crystal, space group, case, functional, remark, result
SiH3SiHSiH3 adsorbed on Si-terminated CoSi2(111) precovered with 16.1 Si per nm², -, 1.12 nm² cell, RPBE//rev-vdW-DF2, the same calculation in rev-vdW-DF2 missed its lab check on clean surfaces, energy of formation from SiH4(g) and H2(g) -0.09 eV
polar orthorhombic (Pca21) HfO2 with Mg on 6.25% of the cation sites and compensating vacancies on 3.12% of the O sites, -, "(001) film at 0% biaxial strain, one quasi-random Hf30Mg2O62 cell, single domain, axis 1 the long one and 3 along the polarization as counted from fluorite", PBEsol, not checked against measurements, piezoelectric coefficient e33 -0.80 C/m²; piezoelectric coefficient e31 -0.82 C/m²; piezoelectric coefficient e32 -1.04 C/m²; piezoelectric coefficient e15 -0.01 C/m²; piezoelectric coefficient e24 0.67 C/m²
the aqueous cleavage of the Si-H bond of SiH(GeH3)F-H (a cluster model of SiGe) by F⁻, -, "3 further explicit waters, etchant at 1 mol/L, associative path", DLPNO-CCSD(T)/CBS//B3LYP-D4 plus ωB97M-V/SMD solvation, this method missed its lab check, Gibbs free energy barrier at 25 °C (largest rise from the reactants or any preceding minimum) 103.2 kJ mol⁻¹; common logarithm of the transition-state theory (TST) rate per bond per second in 1 molar etchant at 25 °C -5.3
isolated Co atom adsorbed on the basal plane of single-layer 1T-SnS2, -, -, rev-vdW-DF2, the same calculation in r2SCAN+rVV10 missed its lab check on barriers, minimum activation energy for surface diffusion by hopping 1.438 eV
otherwise H-covered Si(001)-2×1 with unrebonded SB steps, -, "reaction SiCl4(g) → SiCl3* + Cl* (dissociative adsorption) at two neighbouring atoms of a step's edge (bare Si and bare Si), 4.73 nm² cell", transition-state theory on rev-vdW-DF2//r²SCAN+rVV10, r2SCAN+rVV10 missed its lab check on barriers; a spin crossing wasn't calculated, "log₁₀ of the first-order rate constant for reaction from the adsorbed state, in s⁻¹, at 800 °C 9.4; log₁₀ of the first-order rate constant for reaction from the adsorbed state, in s⁻¹, at 1000 °C 9.9"
"In-Ga-Zn oxide (amorphous, 5:1:6 metal atomic ratio)", -, "Zn atom (with a share of the trapped electrons; neighbours O at 1.96, 1.98 and 2.01 Å; nearest metal Zn at 2.39 Å; 6.14 Å from the defect) at interstitial H (charge -1; as a hydroxyl; nearest metals Zn at 2.3 Å, Zn at 2.4 Å, Zn at 2.8 Å, Zn at 2.8 Å and In at 2.8 Å)", HSE06 on r²SCAN geometries, "such values missed their lab check; a learned potential made the glass; it may ionize in a larger cell; metals trap two of the electrons, and in HSE06 such forms are almost never as stable as charge +1; includes a lasting rearrangement of the glass", ⁶⁷Zn quadrupole coupling constant (C_Q) 11.5 MHz; EFG asymmetry parameter η 0.54
4H-SiC, "P63mc, hexagonal", "Al-H pair (Al_Si–H_i), 4H polytype, charge -1, spin 1/2, on the quasi-cubic site of Si, about Cs symmetry, nucleus: Si with 4 C at 1.85 to 1.90 Å, 3.89 Å from the atom with the most spin, mean of 2 alike", HSE06, this charge is never the stable one, Voronoi spin population of the atom 0.022 electrons; l = 0 projected spin population in the atom's PAW sphere 0.004 electrons; p-projected spin magnetization within the atom's PAW sphere 0.013 electrons; d-orbital spin population in the atom's PAW sphere 0.001 electrons
a-Al2O3/a-SiO2 stack, -, O atom (bonded to 1 Si at 1.61 Å and 1 Al at 1.74 Å with an angle of 132°; 5.3 Å from the defect's centre; 0.5 Å into the amorphous Al2O3 from the interface) at an O vacancy (charge 0; 0.6 Å into the amorphous Al2O3 from the interface) in a stack, PBEsol ΔSCF on HSE06 geometries, atoms' shifts narrowly missed their lab check; one small model of the interface, "O 1s CLS vs. the same atom with the defect absent 0.00 eV; O 1s core-level shift in the initial-state approximation, with respect to the same atom in the absence of the defect 0.00 eV; final-state (screening) contribution to the O 1s binding energy shift relative to the same atom in the defect-free structure 0.00 eV"
CuAl2, "I4/mcm, tetragonal", N bound to the Al vacancy, PBEsol on rescaled r²SCAN geometries, not checked against measurements, log₁₀(N_vac/N_host) for a trapped N fraction of 0.5 at T = 100 °C -4.0; log₁₀(N_vac/N_host) for a trapped N fraction of 0.5 at T = 400 °C -2.6; log₁₀(N_vac/N_host) for a trapped N fraction of 0.5 at T = 800 °C -1.9
"H-covered Si(001)-2×1, with one Ge atom just under the site", -, "reaction SiH4(g) + H* → SiH3* + H2(g) (exchange with a surface group; the molecule's Si atom gives one of its own H atoms to the leaving group, and takes the surface's) at a surface Si atom, 2.36 nm² cell", transition-state theory on rev-vdW-DF2//r²SCAN+rVV10, not checked against measurements; a lower path may exist, "decadic logarithm of the rate per available site in 1/s, from the gas phase over the barrier, at 1 Torr and 400 °C -10.2; decadic logarithm of the rate per available site in 1/s, from the gas phase over the barrier, at 1 Torr and 600 °C -6.5; decadic logarithm of the rate per available site in 1/s, from the gas phase over the barrier, at 1 Torr and 800 °C -4.1; decadic logarithm of the rate per available site in 1/s, from the gas phase over the barrier, at 1 Torr and 1000 °C -2.5"
the aqueous oxidation of the Si-Si bond of Si(SiH3)(OH)F-SiH3 (a cluster model of silicon) by HO2⁻, -, "3 further explicit waters, etchant at 1 mol/L, multistep oxidation", DLPNO-CCSD(T)/CBS//B3LYP-D4 plus ωB97M-V/SMD solvation, this method missed its lab check, Gibbs free energy barrier at 25 °C (largest rise from the reactants or any preceding minimum) 51.2 kJ mol⁻¹; common logarithm of the transition-state theory (TST) rate per bond per second in 1 molar etchant at 25 °C 3.8
amorphous InGaZnO4 with a low mass density of 5.24 g cm⁻³, -, "O atom (bonded to 3 In and 1 Zn; 3.22 Å from the defect) at an O vacancy holding one H (charge +1; as H on metal; the missing O was bonded to 2 In and 1 Ga; nearest metals Ga at 1.8 Å, In at 2.3 Å, In at 2.4 Å, Ga at 3.3 Å and In at 3.4 Å)", LAK on r²SCAN geometries, "such values missed their lab check; a learned potential made the glass; the sign means little, as η is near 1", ¹⁷O NMR quadrupolar coupling parameter C_Q -2.28 MHz
"aqueous conversion of [Fe(C2H4NO2)2(H2O)2]⁺ (octahedral, sextet, ligand bound by 2 amine N and 2 carboxyl O) to [Fe(C2H4NO2)(C2H5NO2)(OH)(H2O)3]⁺ (octahedral, sextet, ligand bound by 1 amine N and 1 carboxyl O, protonated at amine N)", -, "balanced by liquid water; ligand, in any protonation state: glycinate", ωB97M-V/SMD//B3LYP-D4 with no outer waters, not checked against measurements, standard free energy change ΔG° at 25 °C 29.8 kJ mol⁻¹
gas-phase reaction TaI4 → TaI3 + I, -, -, CCSD(T)//PBE0-D3(BJ), not checked against measurements, "heat of reaction, ΔH, at 298 K 302.4 kJ mol⁻¹"
monoclinic HfO2, "P21/c, monoclinic", "C-H pair (C_O–H_i), on the O site with 3 Hf neighbours at a mean 2.08 Å, net spin 0 μB at charge +3 and 1 μB at charge +2, in a metastable form at charge +3", DD-r²SCAN, it has rearranged away from the named sites; one charge is never the lowest (negative U); one vibration describes it poorly; such values missed their lab check, "Huang–Rhys factor for lattice relaxation after the charge-state change +2 → +3, evaluated in charge state +3 33; effective phonon energy at charge +3, +3/+2 configuration coordinate 63 meV; effective phonon energy at charge +2, +3/+2 configuration coordinate 40 meV"
"(La, Ta) co-doped monoclinic ZrO2 (P21/c) with 3.12% La and 3.12% Ta on the cation sites", -, "stress-free, one quasi-random Zr30LaTaO64 cell", HSE06, not checked against measurements, one third of the trace of the optical dielectric tensor 4.52